Calculated properties

| formula | space group | case | method | remark | result |
|---|---|---|---|---|---|
| O vacancy holding one H in amorphous In-Ga oxide (In:Ga = 2:1) | - | average of 4 sites, each coordinated by 4 In | HSE06 hybrid DFT | a learned potential made the glass; not checked against measurements; in r2SCAN it would probably ionise first at some sites | lowest Eb, metal-bound H → OH, single hop, charge +1 1.24 eV |
| Al(CH3CH(CH2)CH3)3I adsorbed on Al-terminated θ-CuAl2(001) | - | - | r2SCAN+rVV10//rev-vdW-DF2 | the same calculation in rev-vdW-DF2 missed its lab check | formation energy ΔEf with respect to solid aluminum and gaseous CH4, HI and H2 5.75 eV |
| bare (0001)-oriented ruthenium surface | - | surface Ru atom (bonded to H and 9 Ru, and to C of the adsorbate; level with the adsorbate-free surface's top heavy atom) beside intact adsorbed butanal, adsorbate coverage of 0.99 per nm² | r2SCAN+rVV10 | - | length of the Ru–H bond 1.82 Å; minimum bond distance r_min(Ru–Ru) 2.60 Å; maximum Ru–Ru bond length 2.74 Å; Ru(surface)-C(adsorbate) bond distance 2.26 Å |
| rutile-type TiO2 | - | (101) film coherently strained to WO2, space group P1 | r2SCAN+rVV10 | not checked against measurements | fractional contribution of oxygen to the valence band edge 0.94; fractional contribution of titanium to the valence band edge 0.06; relative contribution of Ti orbitals to the CB edge 0.95; relative contribution of O orbitals to the CB edge 0.05 |
| gas-phase dissociative ionization e⁻ + TiCp(OMe)3 → TiCp(OMe)2 + OCH3⁺ (rearranged) + 2 e⁻ | - | - | r2SCAN-D4//ωB97X-D3(BJ) | not checked against measurements | 0 K thermochemical threshold energy 11.07 eV |
| low-density amorphous InGaZnO4 (5.53 g/cm³) | - | Zn atom (bonded to 4 O; 3.68 Å from the defect) at an O vacancy holding two H (charge +2; as one H on metal and a hydroxyl; the missing O was bonded to 2 In and 2 Zn; nearest metals In at 1.9 Å, In at 2.1 Å, Zn at 2.4 Å, Zn at 3.1 Å and Ga at 3.6 Å) | r2SCAN meta-GGA | not checked against measurements; a learned potential made the glass; without the cell's charged background, about 0.2 eV higher per unit of positive charge; with the core hole its sign may differ | initial-state contribution to the Zn 1s binding energy shift from the average over Zn atoms in the defect-free film -0.02 eV; initial-state ΔBE(Zn 1s) vs. the same atom without the defect -0.07 eV |
| gaseous NCCHO | - | - | PBE0-D3(BJ) | - | molecular dipole moment 2.45 D; E_HOMO -9.24 eV; theoretical ε_LUMO − ε_HOMO 6.11 eV; zero-point vibration energy 70.0 kJ mol⁻¹; standard absolute entropy, 298 K 271 J/(mol K) |
| zinc-blende InSb | F-43m | Ni on In's site | r2SCAN+rVV10 with HSE06 band edges | an unsure finite-size correction; spin-orbit coupling matters here, and is left out; less sure for a partly filled d or f shell; this method missed its lab check | (0/−) CTL above the VBM 0.09 eV; (0/−) CTL below the CBM 0.27 eV |
| reaction TiCp(NH)* + H* → Ti(NH)* + CpH* on N/Ti-terminated TiN(100) | - | - | RPBE//rev-vdW-DF2 | only an estimate, as no saddle converged | reaction barrier referenced to the separately adsorbed reactants 2.45 eV |
| gas-phase reaction Si(CH2tBu)F3 → SiF3 + CH2tBu | - | - | CCSD(T)//PBE0-D3(BJ) | - | DH_298 (bond dissociation enthalpy) 412.5 kJ mol⁻¹ |
| α-cristobalite SiO2(101) with 4.9 single silanols per nm² | - | C atom (in a molecule with no bond to the surface; bonded to H and 2 N; C-N 1.33 Å) of intact adsorbed 1,2,4-triazole, coverage 0.61 per nm² | r2SCAN on r2SCAN+rVV10 geometries | - | ground-state QTAIM charge of C 1.07 e; Bader charge of C with the core hole (hole charge included) -0.16 e; Bader electron gain ΔN of the adsorbate in response to core ionization (overestimates the transferred charge) 0.11 |
| gaseous SnH3(SiMe3) | - | - | PBE0-D3(BJ) | - | interatomic distance between the central tin atom and the hydrogen atom of the ligand 1.716 Å; interatomic distance between the central tin atom and the silicon atom of the ligand 2.573 Å; intrinsic atomic orbital charge on the central Sn 0.35 e; Bader partial charge on the Sn centre 0.98 e |